Calculated properties

In2AlSb3 (space group C222) / r2SCAN / relative energy E_rel (reference: I-4m2 ordering) -2.808 meV atom⁻¹
orthorhombic PbSi2Ge3 (space group #20) / PBE / relative energy E_rel (reference: I-4m2 ordering) -18.09 meV atom⁻¹
orthorhombic Ga3As2Sb (space group #20) / PBEsol / relative energy E_rel (reference: I-4m2 ordering) -7.243 meV atom⁻¹
ScGeSbTe4 (space group Cccm) / revPBE / relative energy E_rel (reference: I-4m2 ordering) 12.58 meV atom⁻¹
orthorhombic MgZn2O3 (space group #20) / SevenNet-0 (machine-learned potential) / relative energy E_rel (reference: I-4m2 ordering) 0.591 meV atom⁻¹
tetragonal Al3As2Sb (space group #119), Imm2 order / PBEsol / relative energy E_rel (reference: I-4m2 ordering) -0.002 meV atom⁻¹
orthorhombic GeSc2Te4 (space group #66) / PW91 (remark: doubtful: it includes the strain energy of another functional's geometry) / relative energy E_rel (reference: I-4m2 ordering) 11.08 meV atom⁻¹